Simulation summary

rutile tin(IV) oxide, Bi_Sn, charge 0, spin 1/2, about D2h symmetry, nucleus: Sn with 6 O at 2.04 to 2.07 Å, 3.76 Å from the atom with the most spin, mean of 4 alike | HSE06 hybrid DFT (remark: the isotropic part lacks core polarization) | isotropic component of the tin-119 hyperfine tensor -118 MHz | ¹¹⁹Sn dipolar hyperfine coupling T (A∥ = a_iso + 2T) -2.81 MHz
AlAs (space group F-43m) doped with 6.8×10²⁰ cm⁻³ Te occupying 3.12% of the As sublattice, periodically doped with neutral impurities, r2SCAN cell parameters from before doping, excluding SOC | TASK on r²SCAN geometries (remark: the same calculation in HSE06 missed its lab check) | m*e,opt of the undoped host in the RBA at matched carrier density 0.388 m_e | bare plasma frequency ωp of the pristine host under rigid-band n-type doping to the same carrier density 1.56 eV
am-Al2O3 with a surface OH concentration of 7.2 per nm², Si atom (bonded to 3 O and C) of intact adsorbed (3-aminopropyl)triethoxysilane, surface coverage 0.45 nm⁻² | r²SCAN on r²SCAN+rVV10 geometries (remark: one small patch, and a learned potential made the glass; the surface is metastable, as it has a lower form) | Bader charge on Si in the ground state 3.08 e | Bader charge on Si in the core-hole state, including the charge of the hole 2.90 e | number of electrons gained by the adsorbate on core-hole formation from Bader analysis, which overestimates the charge transfer 0.08
Al(C2H5)F2 adsorbed on the (10-11) facet of Ni2Al3 with Al as the terminating layer | detailed balance with unit sticking on optB88-vdW//rev-vdW-DF2 (remark: the same calculation in rev-vdW-DF2 missed its lab check on binding energies) | common logarithm of the desorption rate coefficient k_des in s⁻¹ at 200 °C -7.9 | common logarithm of the desorption rate coefficient k_des in s⁻¹ at 300 °C -3.5 | common logarithm of the desorption rate coefficient k_des in s⁻¹ at 400 °C -0.4
hexagonal gallium mononitride, P_N-N_i complex, charge 0, spin 1/2, about Cs symmetry, nucleus: Ga with 3 N at 1.92 to 1.97 Å and 1 P at 2.18 Å, 2.18 Å from the atom with the most spin | r²SCAN on HSE06 geometries (remark: the isotropic part lacks core polarization; in a test radical the isotropic part was over 25% off the all-electron value) | gallium-69 contact hyperfine constant -59.8 MHz | b(⁶⁹Ga) (axial hf term, A∥ = a + 2b) -5.27 MHz
MoS2, recoiling S atom, 2H polytype, bonded to 3 Mo, 150-atom cell at 0 K, at r2SCAN+rVV10's lattice, kicked along [-0.18 -0.82 1 0.12], 50° from pointing at a bonded neighbour, on a line that passes 0.8 Å from the Mo atom 3.9 Å ahead, one trajectory after a recoil of 24.8 eV | HSE06 on r²SCAN geometries (remark: not checked against measurements) | max. PE over trajectory frames (perfect lattice taken as zero) 21.32 eV
otherwise adsorbate-free Si(001)(2×1), band of the Si-H stretch of SiH bonded to two Si and Sn (one mode per cell) at the reacting site before the step H* + H* → H2(g) (at the two atoms of one dimer (Si-H and Sn-H)), lateral cell size 2.4 nm² | rev-vdW-DF2 | average bond length for the stretching mode 1.505 angstrom
an O vacancy near the interface of amorphous Y2O3 on amorphous SiO2, 5.6 Å into the amorphous SiO2 from interface 1, at a site bonded to 2 Si, Fermi level at the VBM of amorphous Y2O3, against O2 molecules | HISS (remark: one site in one model; includes a wider rearrangement of the stack; not checked against measurements) | formation energy, charge state +1 4.40 eV
the reaction WOCl4* → WOCl3* + Cl* on Si-terminated tetragonal WSi2(112) precovered with 12.1 O per nm², 1.24 nm² cell | optB88-vdW//rev-vdW-DF2 (remark: the same calculation in rev-vdW-DF2 missed its lab check on clean surfaces' barriers; the surface itself rearranges; the layer rearranges into a higher form than its reference, and a lower one may exist; an adsorbed state may be short-lived; the barrier may be far too high, as the path may not begin at the reactant's lowest pose; may include a further rebuilding of the surface; a lower path, on which other bonds change too, may exist) | transition-state energy relative to the separately adsorbed products 0.81 eV
4H-carborundum, Mg_Si-Mg_Si complex, 4H crystal, complex on hexagonal (h) and cubic (k) silicon sites, Q = +1, electron spin 5/2, roughly Cs geometry | HSE06 hybrid DFT (remark: such values missed their lab check; not corrected for spin contamination; values under 150 MHz may be the supercell's) | spin-spin contribution to the zero-field splitting D -218 MHz | spin-spin ZFS parameter abs(ESS) 41 MHz
β-gallium sesquioxide (C2/m), S_O-V_O complex, first O site 3-coordinate by Ga, mean 1.91 Å, second O site 4-coordinate by Ga, mean 2.01 Å, spin-only moments 1 μB (charge +3) and 0 μB (charge +2) | HSE06 hybrid DFT (remark: one charge is never the lowest (negative U); the same atoms are lower as another defect; the pair isn't bound at some charges; such values missed their lab check) | E(q = +3, Req of q = +2) − E(q = +3, Req of q = +3) 0.99 eV | dimensionless Huang–Rhys coupling constant S for the defect relaxing in charge state +3 from its charge +2 geometry 26 | effective phonon energy ħΩ in charge state +3, along the +3/+2 configuration coordinate 31 meV | E(q = +2, Req of q = +3) − E(q = +2, Req of q = +2) 1.42 eV | dimensionless Huang–Rhys coupling constant S for the defect relaxing in charge state +2 from its charge +3 geometry 34 | effective phonon energy ħΩ in charge state +2, along the +3/+2 configuration coordinate 38 meV
the gas-phase reaction Mo((CH3)3CN)2(N(CH3)2)2 + SiH3OH → Mo((CH3)3CN)2(N(CH3)2)(OSiH3) + HN(CH3)2, second reactant: a molecular model of a lone silanol, in its smallest model; surface modeled: silica | r²SCAN-D4//ωB97X-D3(BJ) (remark: not checked against measurements) | ΔrH(298 K) -45.4 kJ/mol
the reaction CHCHCHCHCCH* → CHCCHCHCCH* + H* on W(110) | RPBE//rev-vdW-DF2 | Ea from the adsorbed reactant 0.54 eV
bare Ge(100), with buckled dimers (p(2×2)), O atom (bonded to C and Si, and to Ge of the surface) of intact adsorbed Si(OEt)4, coverage 0.78 per nm² | HSE06 ΔSCF on r²SCAN+rVV10 geometries (remark: not checked against measurements) | O 1s BE shift from O bonded to C and Si in TEOS vapor 0.36 eV
beta-trisilicon tetranitride, Hf_Si-V_N complex, N site type: 3 × Si at mean 1.73 Å, spin polarization 1 μB at q = 0 and 0 μB at q = -1 | r2SCAN meta-GGA (remark: such values missed their lab check) | full width at half maximum of the emission band at 0 K for electron capture at charge 0 0.52 eV | emission linewidth at 0 K for hole capture by the -1 charge state 0.51 eV
monoclinic ZrO2 (P21/c), Tc on Zr's site, net spin 1 μB at charge +2 and 2 μB at charge +1 | HSE06 hybrid DFT (remark: such values missed their lab check) | E(q = +2, Req of q = +1) − E(q = +2, Req of q = +2) 0.94 eV | dimensionless Huang–Rhys coupling constant S for the defect relaxing in charge state +2 from its charge +1 geometry 21 | effective phonon energy ħΩ in charge state +2, along the +2/+1 configuration coordinate 37 meV | E(q = +1, Req of q = +2) − E(q = +1, Req of q = +1) 1.03 eV | dimensionless Huang–Rhys coupling constant S for the defect relaxing in charge state +1 from its charge +2 geometry 24 | effective phonon energy ħΩ in charge state +1, along the +2/+1 configuration coordinate 36 meV
N2O* → NO* + N* on Rh(111) precovered with 9.9 O/nm², simulation cell of 1.01 nm² in the surface plane | optB88-vdW//rev-vdW-DF2 (remark: not checked against measurements; the layer rearranges into a higher form than its reference, and a lower one may exist; the search may have missed a lower arrangement of the layer) | reaction energy at infinite separation of the adsorbed species 0.45 eV
the gas-phase dissociation SbCl2(OtBu)⁻ → SbCl(OtBu)⁻ + Cl | ωB97M-V//ωB97X-D3(BJ) (remark: not checked against measurements) | fragmentation energy at 0 K 3.50 eV
amorphous Ga-Zn oxide (Ga:Zn = 1:1), Zn atom (bonded to 4 O; 2.87 Å from the defect) at interstitial H (charge -1; as H on metal; nearest metals Ga at 1.5 Å, Zn at 2.1 Å, Ga at 2.7 Å, Zn at 2.9 Å and Ga at 3.1 Å) | r2SCAN meta-GGA (remark: such values missed their lab check; a learned potential made the glass; usually not the lowest form at this charge; includes a lasting rearrangement of the glass) | ⁶⁷Zn quadrupole coupling C_Q (eQV_zz/h) 20.4 MHz | EFG asymmetry parameter η 0.66
Mo-O bond cleavage of cluster MoO2(OH)-OMoO2OH (modelling MoO3) by aqueous oxalic acid, 3 additional explicit H₂O, etchant at 1 mol L⁻¹, path starting with binding of the new group at the metal center | LC-ωPBE-D3(BJ)/SMD//B3LYP-D4 (remark: this method missed its lab check; the change with temperature is unreliable; rough, as its top isn't a saddle; the metal has fewer neighbors than in many solids, so may react far more easily than its film; the metal may hold too few waters; ωB97M-V's barriers on metals are below measured ones; forms with a further bridge, which can be much lower, were left out) | lg(k/s⁻¹) per bond from Eyring theory at 80 °C and c(etchant) = 1 mol/L 7.2
(Ca, Si)-codoped w-GaN with Ca on 16.7% and Si on 16.7% of cation sites, (0001) layer under equibiaxial strain of -2%, one Ga32Ca8Si8N48 special quasi-random cell, domain-wall-free polarity inversion through the h-BN-like layered structure | r²SCAN+rVV10 (remark: not checked against measurements) | ΔEsw (switching barrier) 542.4 meV per formula unit | reaction energy of polarization switching, E_final − E_initial, without dopant rearrangement -5.4 meV per formula unit | spontaneous polarisation along c, taken as half the switched charge 135.9 μC/cm²
amorphous Ga-Zn oxide (Ga:Zn = 2:1), Ga atom (with a share of the trapped electrons; neighbours O at 1.89, 1.94 and 1.99 Å; nearest metal Ga at 2.44 Å; 3.18 Å from the defect) at interstitial H (charge -1; as a hydroxyl; nearest metals Ga at 2.4 Å, Zn at 2.5 Å, Zn at 2.7 Å, Ga at 3.2 Å and Ga at 3.2 Å) | r²SCAN ΔSCF (remark: not checked against measurements; a learned potential made the glass; metals trap two of the electrons; without the cell's charged background, about 0.2 eV higher per unit of positive charge) | ΔBE(Ga 2p) relative to the Ga mean in the defect-free film -0.30 eV
reaction Ir(C2H4)2(Cp)* → Ir(C2H4)(Cp)* + C2H4* on Ir(111) | harmonic transition-state theory on r²SCAN+rVV10//rev-vdW-DF2 (remark: the same calculation in rev-vdW-DF2 missed its lab check on barriers; an adsorbate's ring lies on the surface, and has nearly left its metal; only an estimate, as no saddle converged) | log10(k_rev/s⁻¹) at 300 °C, per site at unit coverages -20.7
the reaction Mo((CH3)3CN)2Cl2* → Mo((CH3)3CN)Cl2* + (CH3)3CN* on Mo(110) precovered with 9.1 CO per nm², 1.75 nm² cell | r²SCAN+rVV10//rev-vdW-DF2 (remark: the same calculation in rev-vdW-DF2 missed its lab check on clean surfaces' barriers; the surface itself rearranges; the layer rearranges into a higher form than its reference, and a lower one may exist; it may split as it lands; a ligand has nearly left the adsorbed molecule; the barrier may be far too high, as the path may not begin at the reactant's lowest pose; only an estimate, as no saddle converged) | Ea from the adsorbed reactant 1.91 eV
Q³ α-cristobalite SiO2(101) surface (4.9 SiOH nm⁻²), band of the Hf-O stretch of O bonded to Hf and Si (mixed with the Hf-O stretch of OH bonded to Hf; one mode per cell) at the reacting site after the step Hf-O-H* + SiH(NMe2)3 → Hf-O-SiH(NMe2)2* + HNMe2 (earlier: HfCl4 binds at O-H and loses Cl as HCl, then H2O replaces the grafted group's Cl with OH, releasing HCl (three times)), lateral cell size 1.6 nm² | r²SCAN+rVV10 (remark: the product may have lower forms) | average bond length for the stretching mode 2.060 angstrom | bond-parallel Cartesian force constant k∥ between the two bonded atoms 10.3 eV/Å²
As on Ga's site near the interface of Al2O3 on cation-terminated In0.5Ga0.5As(001), 3.1 Å into the In0.5Ga0.5As from interface 1, the upper cation-terminated (001) face of In0.5Ga0.5As against Al2O3 | TASK (remark: one site in one model; the same calculation in HSE06 missed its lab check) | (+2/+1) charge transition level above the VBM of In0.5Ga0.5As 0.14 eV
baddeleyite-type hafnium(IV) oxide, Nb_Hf-N_i complex, charge -1, spin 1/2, about C1 symmetry, nucleus: Nb with 7 O at 2.00 to 2.33 Å and 1 N at 2.10 Å, part of the defect and with the most spin | PBEsol on HSE06 geometries (remark: transition-metal guests' couplings missed their lab check; this charge is never the stable one; much of the isotropic part may be the PAW potential's error; the PAW potential put a test molecule's isotropic part far off; the orbital term is left out, and may be large) | isotropic part of the ⁹³Nb hyperfine tensor -147 MHz
reactant complex of the gas-phase protolysis TaH3Cp2 + CH3CH2OH → TaH2(CH3CH2O)Cp2 + H2, spin singlet | PBE0-D3(BJ)//ωB97X-D3(BJ) (remark: not checked against measurements) | H_rel (298 K, separated reactants as zero) -27.6 kJ/mol
a bilayer of α-In2Se3-type In2S3 (fourfold side down) on α-In2Se3-type In2S3 (fourfold side up) in AcBbA BcCaB stacking, at +2% biaxial strain, sites lettered from the bottom, anions in capitals | DFT-LDA (remark: not checked against measurements; a layer's own planes slip at some shifts, so it may keep its form only by symmetry) | valence band maximum with respect to the top-surface vacuum level -7.222 eV | E_CBM − E_vac (top side) -6.384 eV
2H-aluminium nitride, Ge_Al-Sc_Al complex, charge 0, spin 1/2, about C1 symmetry, nucleus: Al with 4 N at 1.87 to 1.90 Å, 3.17 Å from the atom with the most spin | r²SCAN on HSE06 geometries (remark: this charge is never the stable one; the isotropic part lacks core polarization) | isotropic component of the aluminum-27 hyperfine interaction 18.9 MHz | ²⁷Al anisotropic hyperfine constant b (A∥ = a + 2b) 1.51 MHz
InMe3 adsorbed on bare Ag(111), coverage 0.87 per nm², intact | r²SCAN+rVV10 | closest bonding distance of adsorbate In to surface Ag 3.02 angstrom | largest In-C bond length change upon adsorption 0.038 angstrom
the reaction CHCHCH* → CHCHC* + H* on Al/Cu-terminated θ-CuAl2(101) | rev-vdW-DF2 (remark: not checked against measurements; the surface itself rearranges) | reaction energy at infinite separation of the adsorbed species 0.17 eV